DFT results

Compound & System & Theory & Remark & Initial-state In 1s binding-energy shift (relative to its element's mean in the defect-free film) [eV] & Initial-state In 1s binding-energy shift (relative to the same atom without the defect) [eV] \\
\hline
amorphous In-Ga oxide (In:Ga = 1:2) & In atom (with a share of the trapped electrons; neighbours O at 2.12, 2.18, 2.20 and 2.26 Å; nearest metal In at 2.92 Å; 3.71 Å from the defect) at interstitial H (charge -1; as a hydroxyl; nearest metals In at 2.5 Å, In at 2.5 Å, In at 2.5 Å, Ga at 2.9 Å and Ga at 3.1 Å) & r2SCAN meta-GGA & not checked against measurements; a learned potential made the glass; metals trap two of the electrons, and in HSE06 such forms are almost never as stable as charge +1; includes a lasting rearrangement of the glass; without the cell's charged background, about 0.2 eV higher per unit of positive charge; with the core hole its sign may differ & 0.28 & 0.41 \\
amorphous InGaZnO_x (In/Ga/Zn molar ratio 1/1/2) & In atom (bonded to 5 O; 3.77 Å from the defect) at interstitial H (charge +1; as a hydroxyl; nearest metals In at 2.7 Å, In at 2.8 Å, Zn at 2.9 Å, Zn at 2.9 Å and Ga at 3.1 Å) & r2SCAN meta-GGA & not checked against measurements; a learned potential made the glass; without the cell's charged background, about 0.2 eV higher per unit of positive charge; with the core hole its sign may differ & 0.37 & 0.06 \\